{"compound": "interstitial C near the interface of SiO2 on the polar faces of 4H-SiC", "system": "0.5 Å into the 4H-SiC from interface 1, the Si face, (0001), of 4H-SiC against SiO2, bonded to 2 C + 1 Si at charge +2, bonded to 1 C + 3 Si at charge -2", "method": "HSE06", "remark": "one site in one model; this method missed its lab check", "effective correlation energy U_eff at charge state +1 [eV]": 0.50}
{"compound": "a Si dangling bond (backed by three O) near the interface of SiO2 on Si(001) (model 4)", "system": "3.8 Å into the amorphous SiO2 from interface 1", "method": "TASK", "remark": "one site in one model; the same calculation in HSE06 missed its lab check", "effective correlation energy U_eff at charge state 0 [eV]": 1.28}